Relaxed structures from a DFT study of NiAl3 (Pnma); cementite-type structure, axes c < a < b, in shear on (010) along [100]

They can include metastable forms, forms that only their symmetry keeps from distorting, and reference structures, such as a clean host or a free molecule. Many lattices were held, and may come from another functional.

The crystal (NiAl3), relaxed in r2SCAN with its shear strain held at 1.4% and its other strains free:
{"group": "P2_1/c", "cell": {"a": 7.303, "b": 4.759, "c": 6.576, "beta": 90.8}, "sites": [["Al", "4e", 0.0564, 0.1338, 0.8286], ["Al", "4e", 0.2476, 0.5838, 0.9907], ["Al", "4e", 0.4432, 0.1352, 0.83], ["Ni", "4e", 0.2503, 0.0558, 0.1298]]}

The crystal (NiAl3), relaxed in r2SCAN with its shear strain held at 3.5% and its other strains free:
{"group": "P2_1/c", "cell": {"a": 7.307, "b": 4.764, "c": 6.575, "beta": 92.0}, "sites": [["Al", "4e", 0.0569, 0.6372, 0.6686], ["Al", "4e", 0.2561, 0.0835, 0.5087], ["Al", "4e", 0.4437, 0.6327, 0.6722], ["Ni", "4e", 0.2493, 0.555, 0.3696]]}

The crystal (NiAl3), relaxed in r2SCAN with its shear strain held at 7% and its other strains free:
{"group": "P2_1/c", "cell": {"a": 7.319, "b": 4.776, "c": 6.578, "beta": 94.0}, "sites": [["Al", "4e", 0.0562, 0.1312, 0.327], ["Al", "4e", 0.2382, 0.5826, 0.4933], ["Al", "4e", 0.443, 0.141, 0.3342], ["Ni", "4e", 0.2513, 0.0533, 0.6321]]}

The crystal (NiAl3), relaxed in r2SCAN with its shear strain held at 10.5% and its other strains free:
{"group": "P2_1/c", "cell": {"a": 7.345, "b": 4.794, "c": 6.579, "beta": 95.99}, "sites": [["Al", "4e", 0.0563, 0.1297, 0.8265], ["Al", "4e", 0.2334, 0.5812, 0.9962], ["Al", "4e", 0.4435, 0.1455, 0.8371], ["Ni", "4e", 0.2518, 0.0513, 0.1346]]}

The crystal (NiAl3), relaxed in r2SCAN with its shear strain held at 14% and its other strains free:
{"group": "P2_1/c", "cell": {"a": 7.388, "b": 4.817, "c": 6.575, "beta": 97.95}, "sites": [["Al", "4e", 0.0551, 0.6515, 0.6597], ["Al", "4e", 0.2703, 0.0797, 0.5005], ["Al", "4e", 0.4438, 0.6295, 0.6737], ["Ni", "4e", 0.248, 0.5485, 0.3624]]}

The crystal (NiAl3), relaxed in r2SCAN with its shear strain held at 17.5% and its other strains free:
{"group": "P2_1/c", "cell": {"a": 7.467, "b": 4.82, "c": 6.579, "beta": 99.85}, "sites": [["Al", "4e", 0.0527, 0.6588, 0.6559], ["Al", "4e", 0.2732, 0.0774, 0.4969], ["Al", "4e", 0.4434, 0.6279, 0.6734], ["Ni", "4e", 0.2479, 0.5449, 0.3584]]}

The crystal (NiAl3), relaxed in r2SCAN with its shear strain held at 24.5% and its other strains free:
{"group": "P2_1/c", "cell": {"a": 7.728, "b": 4.794, "c": 6.582, "beta": 103.39}, "sites": [["Al", "4e", 0.057, 0.1234, 0.8296], ["Al", "4e", 0.2201, 0.5689, 0.0173], ["Al", "4e", 0.4625, 0.1807, 0.8527], ["Ni", "4e", 0.2475, 0.0411, 0.1571]]}

The crystal (NiAl3), relaxed in r2SCAN with its shear strain held at 22.75% and its other strains free:
{"group": "P2_1/c", "cell": {"a": 7.647, "b": 4.809, "c": 6.58, "beta": 102.55}, "sites": [["Al", "4e", 0.0431, 0.6738, 0.1499], ["Al", "4e", 0.2776, 0.0716, 0.9879], ["Al", "4e", 0.4432, 0.6252, 0.1719], ["Ni", "4e", 0.2504, 0.5416, 0.8488]]}

The crystal (NiAl3), relaxed in r2SCAN with its shear strain held at 21% and its other strains free:
{"group": "P2_1/c", "cell": {"a": 7.581, "b": 4.811, "c": 6.585, "beta": 101.67}, "sites": [["Al", "4e", 0.0568, 0.1257, 0.3274], ["Al", "4e", 0.2242, 0.574, 0.5081], ["Al", "4e", 0.4528, 0.1668, 0.3471], ["Ni", "4e", 0.2506, 0.0432, 0.6472]]}

The crystal (NiAl3), relaxed in PBEsol with its shear strain held at 1.4% and its other strains free:
{"group": "P2_1/c", "cell": {"a": 7.327, "b": 4.778, "c": 6.573, "beta": 90.8}, "sites": [["Al", "4e", 0.056, 0.6355, 0.6706], ["Al", "4e", 0.2516, 0.0851, 0.5091], ["Al", "4e", 0.4444, 0.6348, 0.6718], ["Ni", "4e", 0.2498, 0.5571, 0.3705]]}

The crystal (NiAl3), relaxed in PBEsol with its shear strain held at 3.5% and its other strains free:
{"group": "P2_1/c", "cell": {"a": 7.33, "b": 4.782, "c": 6.571, "beta": 92.0}, "sites": [["Al", "4e", 0.0561, 0.6371, 0.1694], ["Al", "4e", 0.2544, 0.085, 0.0088], ["Al", "4e", 0.4445, 0.6339, 0.1727], ["Ni", "4e", 0.2495, 0.5567, 0.8702]]}

The crystal (NiAl3), relaxed in PBEsol with its shear strain held at 7% and its other strains free:
{"group": "P2_1/c", "cell": {"a": 7.343, "b": 4.792, "c": 6.574, "beta": 94.0}, "sites": [["Al", "4e", 0.0562, 0.6401, 0.1671], ["Al", "4e", 0.2587, 0.0843, 0.0074], ["Al", "4e", 0.4446, 0.6326, 0.1737], ["Ni", "4e", 0.2491, 0.5551, 0.8688]]}

The crystal (NiAl3), relaxed in PBEsol with its shear strain held at 10.5% and its other strains free:
{"group": "P2_1/c", "cell": {"a": 7.369, "b": 4.809, "c": 6.573, "beta": 95.99}, "sites": [["Al", "4e", 0.0555, 0.1317, 0.8257], ["Al", "4e", 0.2375, 0.5833, 0.9949], ["Al", "4e", 0.444, 0.144, 0.8355], ["Ni", "4e", 0.2512, 0.0526, 0.1337]]}

The crystal (NiAl3), relaxed in PBEsol with its shear strain held at 14% and its other strains free:
{"group": "P2_1/c", "cell": {"a": 7.42, "b": 4.823, "c": 6.572, "beta": 97.94}, "sites": [["Al", "4e", 0.0548, 0.6487, 0.6616], ["Al", "4e", 0.2658, 0.0822, 0.5024], ["Al", "4e", 0.4443, 0.6311, 0.6746], ["Ni", "4e", 0.2486, 0.55, 0.3631]]}

The crystal (NiAl3), relaxed in PBEsol with its shear strain held at 17.5% and its other strains free:
{"group": "P2_1/c", "cell": {"a": 7.511, "b": 4.81, "c": 6.59, "beta": 99.83}, "sites": [["Al", "4e", 0.0524, 0.6535, 0.659], ["Al", "4e", 0.2688, 0.0801, 0.4996], ["Al", "4e", 0.4437, 0.6281, 0.6744], ["Ni", "4e", 0.249, 0.5481, 0.3593]]}

The crystal (NiAl3), relaxed in PBEsol with its shear strain held at 24.5% and its other strains free:
{"group": "P2_1/c", "cell": {"a": 7.762, "b": 4.777, "c": 6.619, "beta": 103.37}, "sites": [["Al", "4e", 0.0361, 0.6741, 0.6523], ["Al", "4e", 0.2779, 0.0712, 0.4839], ["Al", "4e", 0.4406, 0.619, 0.6707], ["Ni", "4e", 0.2552, 0.5445, 0.3403]]}

The crystal (NiAl3), relaxed in PBEsol with its shear strain held at 22.75% and its other strains free:
{"group": "P2_1/c", "cell": {"a": 7.685, "b": 4.793, "c": 6.607, "beta": 102.52}, "sites": [["Al", "4e", 0.0584, 0.1221, 0.8274], ["Al", "4e", 0.225, 0.574, 0.0104], ["Al", "4e", 0.458, 0.1679, 0.8459], ["Ni", "4e", 0.2474, 0.0447, 0.1527]]}

The crystal (NiAl3), relaxed in PBEsol with its shear strain held at 21% and its other strains free:
{"group": "P2_1/c", "cell": {"a": 7.621, "b": 4.8, "c": 6.602, "beta": 101.65}, "sites": [["Al", "4e", 0.0463, 0.6617, 0.6563], ["Al", "4e", 0.2725, 0.0767, 0.4937], ["Al", "4e", 0.4423, 0.6243, 0.6734], ["Ni", "4e", 0.2511, 0.546, 0.3519]]}

The crystal (NiAl3), relaxed in RPBE with its shear strain held at 1.4% and its other strains free:
{"group": "P2_1/c", "cell": {"a": 7.446, "b": 4.846, "c": 6.662, "beta": 90.8}, "sites": [["Al", "4e", 0.0552, 0.6364, 0.1706], ["Al", "4e", 0.2518, 0.0838, 0.0068], ["Al", "4e", 0.4451, 0.6351, 0.1719], ["Ni", "4e", 0.2498, 0.5575, 0.8701]]}

The crystal (NiAl3), relaxed in RPBE with its shear strain held at 3.5% and its other strains free:
{"group": "P2_1/c", "cell": {"a": 7.449, "b": 4.851, "c": 6.663, "beta": 92.0}, "sites": [["Al", "4e", 0.0552, 0.638, 0.6693], ["Al", "4e", 0.2546, 0.0836, 0.5065], ["Al", "4e", 0.4451, 0.6342, 0.6728], ["Ni", "4e", 0.2496, 0.557, 0.3697]]}

The crystal (NiAl3), relaxed in RPBE with its shear strain held at 7% and its other strains free:
{"group": "P2_1/c", "cell": {"a": 7.46, "b": 4.861, "c": 6.668, "beta": 94.01}, "sites": [["Al", "4e", 0.0554, 0.641, 0.6669], ["Al", "4e", 0.2591, 0.0828, 0.5052], ["Al", "4e", 0.4451, 0.6328, 0.6739], ["Ni", "4e", 0.2492, 0.5552, 0.3682]]}

The crystal (NiAl3), relaxed in RPBE with its shear strain held at 10.5% and its other strains free:
{"group": "P2_1/c", "cell": {"a": 7.482, "b": 4.879, "c": 6.668, "beta": 96.0}, "sites": [["Al", "4e", 0.055, 0.1317, 0.3253], ["Al", "4e", 0.2369, 0.5817, 0.4968], ["Al", "4e", 0.445, 0.145, 0.3357], ["Ni", "4e", 0.2511, 0.0529, 0.634]]}

The crystal (NiAl3), relaxed in RPBE with its shear strain held at 14% and its other strains free:
{"group": "P2_1/c", "cell": {"a": 7.533, "b": 4.891, "c": 6.672, "beta": 97.95}, "sites": [["Al", "4e", 0.0539, 0.65, 0.1611], ["Al", "4e", 0.2668, 0.0804, 0.0005], ["Al", "4e", 0.4447, 0.6304, 0.175], ["Ni", "4e", 0.2488, 0.55, 0.8627]]}

The crystal (NiAl3), relaxed in RPBE with its shear strain held at 17.5% and its other strains free:
{"group": "P2_1/c", "cell": {"a": 7.627, "b": 4.878, "c": 6.695, "beta": 99.84}, "sites": [["Al", "4e", 0.0512, 0.6548, 0.6583], ["Al", "4e", 0.2698, 0.0779, 0.4975], ["Al", "4e", 0.4439, 0.6273, 0.6746], ["Ni", "4e", 0.2491, 0.5482, 0.3587]]}

The crystal (NiAl3), relaxed in RPBE with its shear strain held at 24.5% and its other strains free:
{"group": "P2_1/c", "cell": {"a": 7.909, "b": 4.837, "c": 6.73, "beta": 103.34}, "sites": [["Al", "4e", 0.0337, 0.6716, 0.1548], ["Al", "4e", 0.2782, 0.0707, 0.9819], ["Al", "4e", 0.4412, 0.6181, 0.1701], ["Ni", "4e", 0.2564, 0.5471, 0.8384]]}

The crystal (NiAl3), relaxed in RPBE with its shear strain held at 22.75% and its other strains free:
{"group": "P2_1/c", "cell": {"a": 7.822, "b": 4.856, "c": 6.709, "beta": 102.51}, "sites": [["Al", "4e", 0.0397, 0.6687, 0.1544], ["Al", "4e", 0.2756, 0.0721, 0.9872], ["Al", "4e", 0.4425, 0.622, 0.1725], ["Ni", "4e", 0.2532, 0.5461, 0.8462]]}

The crystal (NiAl3), relaxed in RPBE with its shear strain held at 21.88% and its other strains free:
{"group": "P2_1/c", "cell": {"a": 7.783, "b": 4.862, "c": 6.705, "beta": 102.08}, "sites": [["Al", "4e", 0.0423, 0.666, 0.155], ["Al", "4e", 0.2743, 0.0732, 0.9897], ["Al", "4e", 0.4428, 0.6229, 0.1732], ["Ni", "4e", 0.2522, 0.5464, 0.8492]]}

The crystal (NiAl3), relaxed in RPBE with its shear strain held at 21% and its other strains free:
{"group": "P2_1/c", "cell": {"a": 7.749, "b": 4.864, "c": 6.709, "beta": 101.64}, "sites": [["Al", "4e", 0.0445, 0.6628, 0.656], ["Al", "4e", 0.2734, 0.0745, 0.4917], ["Al", "4e", 0.4429, 0.6234, 0.6735], ["Ni", "4e", 0.2515, 0.5469, 0.3513]]}

The crystal (NiAl3), relaxed in RPBE with its shear strain held at 20.08% and its other strains free:
{"group": "P2_1/c", "cell": {"a": 7.715, "b": 4.867, "c": 6.707, "beta": 101.17}, "sites": [["Al", "4e", 0.0466, 0.6602, 0.6568], ["Al", "4e", 0.2723, 0.0754, 0.4936], ["Al", "4e", 0.4431, 0.6243, 0.6739], ["Ni", "4e", 0.2507, 0.5473, 0.3536]]}
